First-principles data

Crystal	System	Method	Remark	Result
excess oxygen atom in a-W64B20N16	in one cell, at the most stable site, with nearby atoms W 2.01, W 2.04, W 2.08, W 2.11 Å away, without zero-point energy	r²SCAN	not checked against measurements; a learned potential made the glass	lowest site solution energy per atom referenced to gaseous O2 in its triplet state -2.37 eV
excess carbon atom in a-Ta2N	in one cell, at the most stable site, with nearby atoms Ta 2.15, Ta 2.16, Ta 2.18, Ta 2.22, Ta 2.25, Ta 2.30 Å away, without zero-point energy	r²SCAN	not checked against measurements; a most stable site has a host atom moved to another place, and a lower one may have been missed; a learned potential made the glass	solution energy at the most stable site per atom, relative to diamond -1.83 eV
an extra O atom in amorphous Ta50C25N25	in one cell, at the most stable site, with nearby atoms Ta 1.99, Ta 2.01, Ta 2.21 Å away, without zero-point energy	PBEsol on rescaled r2SCAN geometries	not checked against measurements; a most stable site has a host atom moved to another place, and a lower one may have been missed; a learned potential made the glass	lowest site solution energy per atom referenced to gaseous O2 in its triplet state -4.19 eV
an extra O atom in amorphous W50Si20N30	mean over cells, without zero-point energy	PBEsol on rescaled r2SCAN geometries	not checked against measurements; a learned potential made the glass	lowest site solution energy per atom referenced to gaseous O2 in its triplet state -3.20 eV